Simulation summary

crystal & symmetry & functional & remark & PdPb₂–AuPb₂ mixing energy (I4/mcm endmembers as reference) [meV atom⁻¹] \\
\hline
tetragonal Au1 Pb4 Pd1 & I422 & DFT (PBE) & doubtful: the cell and its end members may not have kept one structure & 9.482 \\